Relaxed structures from a DFT study of these cases:
- an O vacancy with added H near the interface of Hf0.5Zr0.5O2/SiO2 on Si(001)
- an O vacancy near the interface of Hf0.5Zr0.5O2/SiO2 on Si(001)

They can include metastable forms and reference structures, such as a clean host or a free molecule. Learned potentials proposed many of the starting structures, and made any amorphous part.

A periodic cell (H5Hf17O129Si122Zr16, charge +3), relaxed in r2SCAN:
289
Lattice="10.8885 0 0 0 10.8885 0 1.0861 -0.355 38.0228" pbc="T T T"
O 2.844 2.772 0.179
O 8.309 8.139 0.199
Si 4.035 3.885 0.307
Si 9.449 9.298 0.272
Si 2.001 7.079 0.395
Si 4.094 9.42 0.408
Si 1.591 1.772 0.474
Si 7.179 7.01 0.501
Si 7.505 1.818 0.586
Si 9.179 3.607 0.613
Si 2.834 0.083 1.633
Si 0.239 8.187 1.56
Si 8.489 0.055 1.74
Si 5.678 2.814 1.677
Si 3.036 5.503 1.744
Si 8.304 5.421 1.796
Si 5.627 8.246 1.754
Si 0.093 2.817 1.891
Si 4.272 1.416 2.986
Si 9.778 6.832 2.993
Si 1.528 9.572 3.006
Si 1.563 4.208 3.084
Si 4.346 6.852 3.136
Si 7.032 9.614 3.053
Si 9.783 1.337 3.213
Si 6.929 4.148 3.165
Si 5.635 0.075 4.399
Si 2.933 2.784 4.39
Si 2.914 8.238 4.4
Si 8.406 8.209 4.377
Si 0.264 -0.007 4.509
Si 8.35 2.756 4.459
Si 0.212 5.543 4.453
Si 5.651 5.515 4.545
Si 1.611 1.421 5.794
Si 6.982 1.413 5.789
Si 4.256 4.13 5.803
Si 9.738 4.144 5.78
Si 1.569 6.898 5.785
Si 7.063 6.885 5.807
Si 9.738 9.543 5.794
Si 4.289 9.594 5.766
Si 8.371 0.049 7.118
Si 0.223 2.784 7.141
Si 2.916 5.525 7.138
Si 5.669 8.245 7.144
Si 2.96 0.072 7.171
Si 5.64 2.782 7.151
Si 8.401 5.505 7.175
Si 0.211 8.216 7.174
Si 4.318 1.433 8.532
Si 9.723 1.417 8.47
Si 7.005 4.138 8.495
Si 1.573 4.171 8.49
Si 4.3 6.865 8.486
Si 9.754 6.866 8.54
Si 1.575 9.589 8.5
Si 7.035 9.603 8.499
Si 11.067 0.049 9.836
Si 2.961 2.844 9.848
Si 5.708 0.082 9.876
Si 8.357 2.764 9.852
Si 5.653 5.502 9.861
Si 11.116 5.502 9.888
Si 2.96 8.241 9.855
Si 8.379 8.244 9.88
Si 1.564 1.451 11.085
Si 9.701 4.139 11.181
Si 1.605 6.881 11.212
Si 6.998 6.876 11.201
Si 4.364 9.591 11.19
Si 7.037 1.426 11.286
Si 4.33 4.161 11.275
Si 9.712 9.614 11.261
Si 2.992 0.164 12.398
Si 11.063 2.728 12.463
Si 8.355 5.52 12.546
Si 2.983 5.573 12.608
Si 5.691 8.229 12.619
Si 11.124 8.246 12.556
Si 8.343 0.044 12.702
Si 5.695 2.794 12.67
Si 1.536 4.128 13.726
Si 1.691 9.672 13.709
Si 4.293 1.387 13.945
Si 9.735 6.885 13.88
Si 9.78 1.407 13.966
Si 7.049 4.194 14.015
Si 4.296 6.945 14.047
Si 6.991 9.559 14.114
Si 0.59 0.257 15.131
Si 2.633 2.602 15.079
Si 10.946 5.297 15.072
Si 8.749 3.088 15.235
Si 3.305 8.798 15.158
Si 5.095 10.455 15.237
Si 5.91 5.813 15.341
Si 8.24 7.938 15.373
O 1.583 1.465 15.609
O 9.866 4.205 15.725
O 7.093 6.85 15.796
H 0.818 5.972 16.149
O 3.043 3.412 16.433
O 11.25 10.297 16.519
H 5.379 -0.033 16.646
O 8.162 2.414 16.611
O 2.486 8.584 16.595
O 5.244 5.349 16.757
O 8.992 8.296 16.799
Si 1.366 9.403 17.438
Si 2.55 3.531 17.962
O 9.96 6.152 18.045
Si 7.938 2.884 18.131
O 1.078 4.256 18.055
Si 9.789 7.762 18.099
Si 5.32 4.719 18.227
O 11.267 8.402 18.241
O 6.486 3.581 18.252
O 2.186 10.326 18.486
O 2.426 2.075 18.622
O 9.278 3.694 18.611
Si 10.533 4.759 18.639
O 3.821 4.26 18.677
O 7.845 1.583 19.088
Si 2.027 0.746 19.403
O 5.812 5.76 19.372
O 8.932 8.22 19.437
O 11.314 0.864 19.765
O 6.428 10.281 19.866
Si 7.425 0.581 20.242
O 10.787 4.971 20.235
O 9.024 -0.18 20.502
O 2.87 0.603 20.765
Si 9.009 9.006 20.835
Si 6.291 5.397 20.88
Si 10.338 0.827 21.004
O 7.756 4.724 20.963
O 3.814 8.253 21.11
Hf 5.63 8.969 21.188
O 3.122 5.71 21.505
O 9.877 2.248 21.595
O 5.302 4.289 21.577
Zr 9.596 4.313 21.566
O 6.22 6.858 21.617
O 7.172 1.22 21.676
O 10.251 8.618 21.728
O 7.705 8.862 21.79
H 9.837 7.062 22.017
Si 3.063 7.216 22.108
O 2.851 3.124 22.162
Si 3.813 4.414 22.173
O 10.855 0.13 22.352
O 1.527 7.579 22.365
O 9.35 6.324 22.495
O 5.075 10.463 22.522
Hf 3.206 0.988 22.643
O 10.891 4.325 23.227
Zr 0.744 9.207 23.228
Zr 7.362 7.356 23.384
O 2.567 10.026 23.361
Hf 6.565 0.979 23.57
O 1.542 1.71 23.613
O 3.847 7.275 23.572
O 4.803 1.93 23.669
O 3.748 4.673 23.817
O 6.9 5.399 23.93
Hf 10.4 1.583 23.951
O 8.411 2.346 23.989
Hf 1.833 3.696 24.198
Zr 4.607 9.213 24.259
Zr 10.451 6.096 24.366
O 6.685 10.133 24.594
O 8.858 7.604 24.751
O 5.953 7.707 24.801
O 11.46 7.916 24.805
O 10.458 -0.19 24.861
Hf 5.035 5.864 25.002
Zr 7.622 3.859 25.236
O 1.314 5.472 25.227
O 4.171 0.094 25.354
O 11.059 2.826 25.399
O 6.628 1.574 25.617
O 9.158 5.243 25.587
O 5.584 3.966 25.658
Zr 4.591 2.186 25.851
O 2.697 2.934 25.874
O 3.378 8.604 25.879
Hf 1.965 7.183 26.243
O 3.683 5.955 26.474
O 6.756 6.085 26.612
Hf 8.515 7.165 26.684
Zr 6.878 10.586 26.685
O 8.573 9.34 26.898
Hf 10.525 10.294 26.875
O 1.569 0.59 26.951
Zr 3.199 10.292 27.049
O 1.242 9.019 27.125
O 7.791 3.601 27.206
O 9.965 1.274 27.271
Hf 0.984 2.51 27.273
O 10.41 6.92 27.399
O 5.585 9.359 27.538
O 4.574 1.107 27.584
O 10.385 3.801 28.23
O 7.272 0.977 28.263
Zr 6.626 4.975 28.332
O 2.078 6.837 28.263
O 2.254 3.66 28.392
Hf 8.831 2.367 28.51
O 4.976 3.758 28.53
Zr 3.484 5.348 28.578
O 8.307 6.137 28.689
Hf 10.156 5.646 29.029
O 5.232 6.492 28.982
O 2.975 9.593 29.041
O 10.57 10.037 29.003
Zr 1.085 8.49 29.166
Zr 5.597 1.77 29.345
Hf 5.556 8.524 29.441
O 0.906 1.744 29.462
O 7.324 3.36 29.627
O 5.388 -0.256 30.001
O 3.681 1.536 30.072
O 11.074 7.002 30.204
Hf 2.292 2.937 30.347
O 7.271 8.346 30.283
O 9.258 1.774 30.406
O 2.829 5.053 30.425
Zr 10.845 0.388 30.701
Hf 3.535 10.444 30.778
O 9.618 4.606 30.877
O 1.108 9.371 31.038
O 4.398 8.549 31.067
O 5.853 2.45 31.413
Zr 7.928 3.171 31.61
O 1.901 0.876 31.788
O 1.056 3.672 31.852
Si 7.681 8.425 31.86
O 7.068 4.919 32.143
O 9.171 7.896 32.07
O 3.52 3.395 32.151
Si 10.588 4.492 32.161
Hf 11.154 7.889 32.273
O 9.883 -0.002 32.422
O 2.4 7.22 32.358
O 7.449 9.935 32.38
Zr 2.552 5.188 32.6
Si 4.811 2.584 32.65
O 11.2 5.855 32.748
O 6.536 7.567 32.715
O 7.838 1.642 32.816
O 3.16 9.851 32.897
O 4.196 1.12 33.032
Si 8.403 0.16 33.079
O 4.73 5.969 33.055
Hf 4.047 7.971 33.097
Si 2.682 0.488 33.194
O 9.733 3.6 33.235
Si 6.388 5.956 33.151
O 5.422 3.312 33.972
O 11.142 8.736 34.034
O 1.857 0.788 34.503
O 2.411 5.218 34.543
O 7.173 5.868 34.573
O 8.227 -0.006 34.696
Si 9.95 3.436 34.906
O 3.386 7.628 34.936
O 11.49 2.922 35.219
O 9.23 7.475 35.32
O 8.777 2.462 35.385
O 9.573 4.908 35.438
O 3.465 2.549 35.452
Si 5.099 2.793 35.502
Si 10.715 8.155 35.477
O 6.175 1.554 35.634
Si 1.928 1.988 35.605
Si 8.441 6.083 35.579
Si 2.409 6.477 35.57
Si 7.783 1.202 35.688
O 11.786 6.997 35.828
O 5.444 3.818 36.721
O 10.785 9.255 36.693
O 2.84 5.912 37.026
O 1.84 1.307 37.066
O 7.802 6.059 37.069
O 8.123 0.766 37.194
H 5.818 9.633 37.214
H 10.769 3.681 37.317
O 4.099 7.923 37.966

A periodic cell (H5Hf17O129Si122Zr16, charge +3), relaxed in r2SCAN:
289
Lattice="10.8885 0 0 0 10.8885 0 1.0861 -0.355 38.0228" pbc="T T T"
O 2.856 2.755 0.119
O 8.322 8.126 0.166
Si 4.042 3.869 0.313
Si 9.46 9.284 0.3
Si 2.007 7.074 0.431
Si 4.098 9.408 0.429
Si 1.61 1.75 0.452
Si 7.196 6.999 0.505
Si 7.508 1.8 0.607
Si 9.171 3.583 0.622
Si 2.829 0.068 1.637
Si 0.235 8.165 1.577
Si 5.669 2.789 1.677
Si 3.034 5.476 1.748
Si 8.481 0.029 1.751
Si 8.3 5.403 1.797
Si 5.628 8.218 1.752
Si 0.102 2.784 1.866
Si 4.261 1.397 3.001
Si 9.768 6.809 3.014
Si 1.522 9.555 3.02
Si 1.552 4.178 3.089
Si 4.343 6.827 3.146
Si 7.021 9.588 3.069
Si 9.783 1.317 3.213
Si 6.92 4.126 3.168
Si 5.617 0.045 4.404
Si 2.915 2.757 4.396
Si 2.903 8.209 4.4
Si 8.388 8.18 4.387
Si 0.247 -0.032 4.515
Si 8.339 2.728 4.452
Si 0.199 5.509 4.456
Si 5.638 5.485 4.549
Si 1.591 1.393 5.807
Si 6.966 1.388 5.792
Si 4.237 4.104 5.814
Si 9.716 4.112 5.789
Si 1.551 6.87 5.792
Si 7.042 6.855 5.822
Si 9.716 9.518 5.807
Si 4.267 9.564 5.779
Si 8.342 0.019 7.121
Si 11.081 2.747 7.145
Si 2.889 5.493 7.142
Si 5.639 8.21 7.15
Si 2.931 0.037 7.176
Si 5.616 2.749 7.152
Si 8.374 5.469 7.179
Si 11.075 8.182 7.176
Si 4.287 1.402 8.537
Si 9.692 1.382 8.486
Si 1.54 4.136 8.496
Si 6.975 4.104 8.509
Si 4.264 6.834 8.501
Si 9.724 6.83 8.547
Si 1.542 9.555 8.514
Si 7 9.575 8.506
Si 11.029 0.009 9.848
Si 2.92 2.803 9.849
Si 5.663 0.045 9.877
Si 8.321 2.724 9.862
Si 5.612 5.464 9.864
Si 11.077 5.46 9.89
Si 2.916 8.202 9.869
Si 8.343 8.21 9.874
Si 1.524 1.413 11.104
Si 9.668 4.096 11.198
Si 1.552 6.838 11.229
Si 6.955 6.849 11.198
Si 4.31 9.566 11.205
Si 6.992 1.381 11.293
Si 4.277 4.124 11.279
Si 9.671 9.567 11.275
Si 2.93 0.117 12.427
Si 11.026 2.684 12.484
Si 8.311 5.494 12.53
Si 2.927 5.528 12.619
Si 5.64 8.198 12.612
Si 11.065 8.19 12.579
Si 8.289 -0.01 12.706
Si 5.634 2.747 12.66
Si 1.625 9.613 13.748
Si 1.492 4.084 13.771
Si 9.665 6.835 13.916
Si 4.242 1.349 13.966
Si 9.725 1.348 13.974
Si 6.988 4.171 13.976
Si 4.237 6.925 14.038
Si 6.935 9.506 14.13
Si 2.57 2.53 15.106
Si 10.867 5.234 15.096
Si 0.514 0.185 15.166
Si 8.668 3.048 15.176
Si 3.256 8.764 15.189
Si 5.046 10.413 15.248
Si 5.833 5.771 15.3
Si 8.149 7.874 15.406
O 1.51 1.397 15.61
O 9.779 4.137 15.754
O 7.002 6.784 15.872
H 0.722 5.896 16.196
O 7.986 2.356 16.522
O 2.924 3.229 16.55
O 11.229 10.29 16.617
H 5.328 -0.081 16.664
O 5.058 5.231 16.658
O 2.468 8.572 16.665
O 8.904 8.269 16.843
Si 1.343 9.375 17.509
Si 7.692 2.796 18.015
Si 2.339 3.401 18.03
O 0.846 4.098 18.065
Si 5.076 4.621 18.124
O 9.862 6.122 18.065
Si 9.732 7.734 18.114
O 6.232 3.468 18.228
O 11.214 8.361 18.283
O 8.92 3.769 18.541
Si 10.325 4.681 18.625
O 2.179 10.245 18.623
O 3.6 4.221 18.703
O 2.183 2.014 18.841
O 7.612 1.478 18.961
O 5.625 5.718 19.221
O 8.883 8.165 19.493
Si 1.993 0.621 19.604
H 8.016 4.488 19.788
O 6.271 10.21 19.909
O 11.347 0.477 20.147
Si 7.299 0.537 20.186
O 10.551 4.869 20.224
O 8.867 10.684 20.469
O 7.677 4.711 20.694
Si 6.16 5.398 20.694
Si 8.94 9.007 20.846
O 2.941 0.6 20.926
O 9.626 2.33 20.999
Si 10.131 0.843 21.088
Hf 5.571 8.878 21.202
O 6.223 6.839 21.432
O 5.261 4.309 21.503
O 7.079 1.211 21.626
Zr 9.707 4.179 21.794
O 3.062 5.718 21.843
O 3.763 8.224 21.757
O 7.609 8.842 21.823
O 10.185 8.835 21.786
Si 3.877 4.402 22.31
O 2.882 3.136 22.352
Si 2.786 7.161 22.518
O 10.361 0.43 22.634
O 9.196 6.013 22.613
O 1.207 7.418 22.593
O 5.128 10.338 22.566
Hf 3.11 1.023 22.836
O 11.238 4.465 23.105
Zr 7.597 7.12 23.21
Zr 11.367 9.367 23.344
O 2.372 9.98 23.304
Hf 6.474 0.835 23.477
O 4.864 1.951 23.589
O 1.453 1.754 23.753
O 8.985 2.856 23.77
O 4.008 4.622 23.947
O 6.871 5.304 23.884
Zr 10.662 6.282 24.109
O 3.319 7.271 24.112
O 5.802 7.734 24.065
Zr 4.318 9.245 24.243
Hf 1.913 3.801 24.312
Hf 10.469 1.606 24.467
O 8.877 7.783 24.571
O 6.306 10.19 24.842
O 11.464 8.016 24.928
O 10.59 10.534 24.941
O 3.769 0.275 25.081
Zr 7.86 3.953 25.106
Hf 5.163 5.984 25.054
O 6.933 1.802 25.227
O 1.415 5.589 25.223
O 11.241 3.134 25.54
O 9.331 5.479 25.49
Zr 4.767 2.324 25.728
O 2.894 2.971 25.94
O 5.797 4.114 25.934
O 3.651 8.757 26.108
Hf 2.154 7.292 26.168
O 6.81 6.401 26.42
O 3.824 5.994 26.52
Hf 8.701 7.212 26.583
Zr 6.969 10.563 26.746
O 8.685 9.378 26.837
O 9.918 1.368 26.897
O 1.542 0.722 26.964
Hf 10.583 10.305 26.964
Zr 3.2 10.507 27.048
O 8.05 3.687 27.064
O 1.365 9.121 27.093
O 4.867 1.036 27.318
Hf 1.128 2.667 27.378
O 10.479 7.173 27.63
O 5.892 9.259 27.633
Zr 6.648 4.932 28.003
O 7.374 1.075 28.192
O 2.248 6.961 28.235
O 10.485 3.891 28.255
Hf 8.944 2.405 28.436
O 2.384 3.774 28.425
O 5.051 3.749 28.511
O 8.305 6.116 28.488
Zr 3.594 5.462 28.638
O 5.401 6.468 28.939
O 2.944 9.77 29.026
O 10.608 10.143 29.001
Hf 10.128 5.709 29.075
Zr 1.108 8.486 29.139
Zr 5.714 1.843 29.313
O 0.976 1.84 29.412
O 7.436 3.42 29.492
Hf 5.762 8.452 29.477
O 5.534 -0.217 29.942
O 3.773 1.573 29.898
O 11.18 6.982 30.227
O 9.35 1.82 30.324
O 7.466 8.306 30.322
Hf 2.405 2.982 30.357
O 2.963 5.09 30.464
Zr 10.951 0.439 30.722
Hf 3.707 10.483 30.72
O 9.663 4.67 30.896
O 4.48 8.559 30.996
O 1.067 9.378 31.02
O 5.912 2.53 31.334
Zr 8.001 3.232 31.539
O 2.026 0.912 31.697
O 1.114 3.693 31.807
Si 7.8 8.418 31.916
O 7.127 4.939 32.125
O 9.268 7.854 32.149
O 3.577 3.382 32.151
Si 10.658 4.513 32.169
Hf 11.252 7.904 32.314
O 9.959 0.101 32.404
O 2.479 7.238 32.356
O 7.563 9.945 32.364
Si 4.905 2.606 32.621
Zr 2.624 5.204 32.634
O 7.87 1.678 32.71
O 6.6 7.589 32.722
O 11.299 5.853 32.771
O 3.235 9.864 32.824
O 4.317 1.103 32.911
O 4.798 5.985 33.037
Si 8.465 0.221 33.052
Si 2.785 0.507 33.127
Hf 4.122 7.99 33.099
O 9.793 3.604 33.21
Si 6.455 5.967 33.152
O 5.494 3.319 33.948
O 11.196 8.794 34.043
O 1.938 0.818 34.412
O 2.508 5.238 34.557
O 7.247 5.873 34.557
O 8.281 0.056 34.655
Si 10.007 3.449 34.899
O 3.468 7.643 34.917
O 11.548 2.919 35.173
O 9.291 7.491 35.3
O 8.808 2.496 35.352
O 3.521 2.55 35.381
O 9.652 4.933 35.401
Si 5.149 2.806 35.496
Si 10.766 8.188 35.488
O 6.22 1.564 35.602
Si 1.987 1.984 35.568
Si 8.51 6.096 35.581
Si 2.48 6.503 35.589
Si 7.83 1.232 35.688
O 11.855 7.027 35.772
O 5.472 3.822 36.715
O 10.828 9.259 36.715
O 1.892 1.279 37.006
O 2.87 5.923 37.035
O 7.851 6.048 37.051
O 8.171 0.776 37.175
H 5.82 9.62 37.23
H 10.723 3.624 37.297
O 4.094 7.92 37.971

A periodic cell (H5Hf17O129Si122Zr16, charge +3), relaxed in r2SCAN:
289
Lattice="10.8885 0 0 0 10.8885 0 1.0861 -0.355 38.0228" pbc="T T T"
O 2.863 2.756 0.119
O 8.331 8.128 0.167
Si 4.047 3.873 0.309
Si 9.466 9.29 0.296
Si 2.014 7.079 0.425
Si 4.108 9.411 0.429
Si 1.615 1.754 0.452
Si 7.202 7.003 0.507
Si 7.513 1.806 0.606
Si 9.18 3.588 0.622
Si 2.839 0.072 1.636
Si 0.245 8.172 1.574
Si 8.49 0.035 1.748
Si 5.678 2.797 1.677
Si 3.043 5.482 1.745
Si 8.31 5.408 1.798
Si 5.639 8.224 1.756
Si 0.111 2.79 1.869
Si 4.274 1.401 3
Si 9.781 6.814 3.012
Si 1.535 9.559 3.02
Si 1.565 4.183 3.089
Si 4.354 6.83 3.146
Si 7.035 9.593 3.07
Si 9.794 1.32 3.213
Si 6.933 4.13 3.17
Si 5.632 0.051 4.405
Si 2.93 2.763 4.397
Si 2.917 8.213 4.402
Si 8.404 8.186 4.388
Si 0.262 -0.027 4.516
Si 8.353 2.733 4.455
Si 0.214 5.516 4.457
Si 5.653 5.49 4.551
Si 1.608 1.398 5.809
Si 6.983 1.392 5.796
Si 4.254 4.107 5.817
Si 9.734 4.117 5.791
Si 1.568 6.874 5.795
Si 7.06 6.86 5.824
Si 9.735 9.522 5.809
Si 4.285 9.568 5.78
Si 8.362 0.024 7.125
Si 0.213 2.754 7.148
Si 2.909 5.498 7.146
Si 2.951 0.042 7.179
Si 5.636 2.755 7.156
Si 8.394 5.475 7.182
Si 0.206 8.187 7.18
Si 5.66 8.216 7.153
Si 4.31 1.405 8.542
Si 9.714 1.386 8.489
Si 1.563 4.14 8.503
Si 6.998 4.108 8.513
Si 4.287 6.837 8.504
Si 1.564 9.56 8.518
Si 7.023 9.578 8.512
Si 9.747 6.835 8.552
Si 11.054 0.016 9.852
Si 5.689 0.05 9.885
Si 8.346 2.729 9.867
Si 2.946 2.808 9.857
Si 5.638 5.469 9.869
Si 11.102 5.465 9.896
Si 2.942 8.207 9.872
Si 8.368 8.215 9.882
Si 1.55 1.418 11.111
Si 9.694 4.099 11.204
Si 1.581 6.843 11.233
Si 6.983 6.85 11.207
Si 4.338 9.568 11.211
Si 7.019 1.388 11.301
Si 4.31 4.127 11.287
Si 9.697 9.576 11.281
Si 2.96 0.122 12.432
Si 11.054 2.69 12.492
Si 8.337 5.491 12.541
Si 2.959 5.533 12.623
Si 5.671 8.201 12.62
Si 11.097 8.199 12.579
Si 8.32 0.001 12.716
Si 5.669 2.754 12.676
Si 1.527 4.089 13.774
Si 1.657 9.619 13.753
Si 9.699 6.839 13.91
Si 4.273 1.351 13.973
Si 9.757 1.359 13.99
Si 7.027 4.17 14.004
Si 4.272 6.922 14.048
Si 6.968 9.513 14.136
Si 2.603 2.536 15.115
Si 10.91 5.249 15.096
Si 0.549 0.193 15.173
Si 8.715 3.056 15.216
Si 3.287 8.761 15.19
Si 5.869 5.774 15.322
Si 5.075 10.414 15.256
Si 8.189 7.878 15.4
O 1.543 1.405 15.626
O 9.833 4.154 15.777
O 7.042 6.794 15.87
H 0.762 5.916 16.197
O 8.065 2.376 16.573
O 2.963 3.249 16.55
O 11.26 10.288 16.618
H 5.356 -0.08 16.672
O 5.112 5.258 16.695
O 2.492 8.56 16.662
O 8.958 8.253 16.836
Si 1.377 9.374 17.506
Si 2.435 3.414 18.048
Si 7.8 2.827 18.078
O 0.976 4.187 18.149
O 9.925 6.123 18.116
Si 9.768 7.738 18.122
O 6.343 3.504 18.233
Si 5.184 4.643 18.161
O 11.251 8.365 18.297
O 9.115 3.68 18.571
Si 10.388 4.67 18.611
O 2.228 10.25 18.603
O 3.706 4.202 18.722
O 2.219 2.022 18.837
O 7.652 1.492 18.992
O 5.728 5.718 19.268
O 8.902 8.164 19.483
Si 2.029 0.62 19.589
O 6.282 10.209 19.907
O 11.379 0.454 20.12
Si 7.312 0.531 20.189
O 10.629 4.873 20.29
O 8.884 10.677 20.45
H 11.45 5.305 20.562
Si 6.229 5.344 20.754
Si 8.941 9.002 20.839
O 2.966 0.593 20.916
O 7.657 4.624 20.95
Si 10.158 0.83 21.048
O 9.699 2.334 20.968
Hf 5.565 8.85 21.177
O 5.188 4.301 21.472
O 6.199 6.827 21.464
O 7.111 1.192 21.641
O 3.749 8.194 21.718
O 2.964 5.693 21.819
O 7.611 8.831 21.806
O 10.196 8.842 21.766
Zr 9.354 4.085 21.866
O 2.827 3.124 22.332
Si 3.825 4.393 22.282
Si 2.764 7.154 22.497
O 10.348 0.424 22.601
O 9.21 6.076 22.564
O 1.185 7.414 22.56
O 5.126 10.306 22.554
Hf 3.087 1.014 22.829
O 11.13 4.446 23.084
Zr 7.572 7.099 23.191
Zr 11.354 9.359 23.335
O 2.359 9.967 23.283
Hf 6.445 0.822 23.468
O 4.836 1.943 23.565
O 1.414 1.732 23.731
O 8.912 2.895 23.682
O 3.957 4.622 23.917
O 6.85 5.286 23.884
Zr 10.619 6.264 24.08
O 3.3 7.261 24.086
O 5.786 7.72 24.1
Zr 4.312 9.229 24.236
Hf 1.828 3.808 24.251
Hf 10.429 1.602 24.4
O 8.843 7.777 24.57
O 6.273 10.191 24.848
O 11.442 8.014 24.901
O 10.557 10.556 24.927
Hf 5.121 5.962 25.037
O 3.739 0.275 25.063
Zr 7.789 3.941 25.133
O 6.932 1.802 25.205
O 1.384 5.58 25.197
O 11.176 3.111 25.504
O 9.287 5.459 25.464
Zr 4.696 2.316 25.703
O 2.832 2.969 25.898
O 5.743 4.089 25.917
O 3.607 8.753 26.09
Hf 2.111 7.285 26.153
O 6.785 6.36 26.42
O 3.788 5.994 26.507
Hf 8.669 7.199 26.56
Zr 6.949 10.566 26.743
O 8.66 9.377 26.833
O 9.887 1.37 26.927
O 1.515 0.721 26.96
Hf 10.551 10.316 26.956
Zr 3.171 10.503 27.033
O 8.004 3.692 27.082
O 1.326 9.12 27.081
O 4.821 1.05 27.306
Hf 1.087 2.667 27.349
O 10.454 7.137 27.586
O 5.861 9.267 27.625
Zr 6.621 4.948 28.034
O 7.335 1.084 28.19
O 10.453 3.892 28.241
O 2.21 6.961 28.219
Hf 8.916 2.411 28.446
O 2.354 3.767 28.399
O 5.02 3.763 28.529
O 8.276 6.129 28.504
Zr 3.558 5.463 28.622
O 5.36 6.482 28.936
O 2.923 9.767 29.01
O 10.583 10.139 28.995
Hf 10.104 5.714 29.062
Zr 1.09 8.495 29.128
Zr 5.681 1.85 29.311
O 0.944 1.844 29.404
O 7.408 3.426 29.505
Hf 5.731 8.467 29.474
O 5.497 -0.213 29.936
O 3.741 1.576 29.896
O 11.143 6.999 30.212
O 9.322 1.817 30.329
Hf 2.373 2.988 30.34
O 7.434 8.319 30.322
O 2.907 5.098 30.444
Zr 10.927 0.441 30.714
Hf 3.668 10.485 30.713
O 9.647 4.664 30.889
O 4.451 8.566 30.994
O 1.063 9.385 31.01
O 5.895 2.521 31.336
Zr 7.98 3.234 31.545
O 1.998 0.917 31.697
O 1.097 3.689 31.811
Si 7.776 8.427 31.914
O 3.567 3.398 32.128
O 7.107 4.944 32.127
O 9.246 7.867 32.143
Si 10.641 4.513 32.163
O 2.46 7.243 32.349
Hf 11.231 7.909 32.302
O 9.94 0.095 32.4
O 7.539 9.953 32.368
Si 4.882 2.612 32.615
Zr 2.606 5.209 32.625
O 7.859 1.683 32.721
O 6.579 7.596 32.722
O 11.281 5.859 32.754
O 3.212 9.872 32.822
O 4.287 1.116 32.914
O 4.779 5.992 33.035
Si 8.45 0.224 33.054
Si 2.759 0.514 33.126
Hf 4.101 7.997 33.094
O 9.777 3.611 33.212
Si 6.436 5.974 33.154
O 5.474 3.324 33.942
O 11.185 8.79 34.037
O 1.918 0.824 34.415
O 2.488 5.244 34.549
O 7.23 5.882 34.559
O 8.274 0.059 34.659
Si 9.995 3.456 34.899
O 3.447 7.65 34.912
O 11.536 2.927 35.178
O 9.277 7.498 35.299
O 8.799 2.502 35.355
O 3.509 2.557 35.383
O 9.638 4.94 35.401
Si 5.138 2.81 35.491
Si 10.755 8.19 35.484
O 6.212 1.569 35.597
Si 1.975 1.991 35.571
Si 8.496 6.103 35.581
Si 2.465 6.506 35.584
Si 7.821 1.237 35.689
O 11.839 7.027 35.776
O 5.469 3.826 36.71
O 10.823 9.264 36.709
O 1.889 1.286 37.011
O 2.867 5.93 37.029
O 7.845 6.056 37.055
O 8.162 0.783 37.177
H 5.835 9.621 37.231
H 10.734 3.635 37.3
O 4.107 7.921 37.968
